- rhombohedral Sc<sub>6</sub>TeO<sub>12</sub> (space group R-3), neutral vacant oxygen site: r²SCAN with the RPA's correction RPA-corrected oxygen vacancy formation energy 3.50 eV
- Li12BiNb3O16 (space group R3m), neutral O vacancy: r²SCAN with the RPA's correction RPA-corrected oxygen vacancy formation energy 1.81 eV
- tetragonal AlFeLi<sub>2</sub>O<sub>4</sub> (space group I-4), neutral vacant oxygen site: r²SCAN+U with the RPA's correction RPA-corrected oxygen vacancy formation energy 6.00 eV
- orthorhombic KAlO<sub>4</sub>Te (space group Cmc2<sub>1</sub>), neutral vacant oxygen site: r²SCAN with the RPA's correction RPA-corrected oxygen vacancy formation energy 2.70 eV
- rhombohedral AlGaO<sub>2</sub> (space group R-3m), neutral vacant oxygen site: r²SCAN with the RPA's correction RPA-corrected oxygen vacancy formation energy 5.85 eV
- monoclinic zirconium dioxide, neutral vacant oxygen site: r²SCAN with the RPA's correction RPA-corrected oxygen vacancy formation energy 6.59 eV
- rhombohedral lead hafnate (space group R3c), neutral vacant oxygen site: r²SCAN with the RPA's correction RPA-corrected oxygen vacancy formation energy 5.93 eV
- monoclinic ZrHfCa<sub>2</sub>O<sub>6</sub> (space group P2<sub>1</sub>/c), neutral vacant oxygen site: r²SCAN with the RPA's correction RPA-corrected oxygen vacancy formation energy 7.29 eV